First-principles data

Crystal  Space group  Case  Method  Result
Zr2Zn3  Cmcm  (001) surface, 6.3 Å film  HSE06 hybrid DFT  density of states within about 0.2 eV of the Fermi energy 0.795 states/eV per atom
Ni₂CuIn₂  -  (112̄0)-oriented slab, about 8 Å thick (on the ordered crystal's own axes)  DFT (PBEsol)  density of states within about 0.2 eV of the Fermi energy 0.628 states/eV per atom
Co3Ni2  R-3m  (10-11) surface, 6.3 Å film  r2SCAN meta-GGA  density of states within about 0.2 eV of the Fermi energy 0.962 states/eV per atom; near-E_F spin polarization -69.60 %; maximum site-projected spin moment 2.061 μB
Nb₃CN₂  #4  (010)-oriented surface, 15.6 Å film  HSE06 hybrid DFT  density of states within about 0.2 eV of the Fermi energy 0.287 states/eV per atom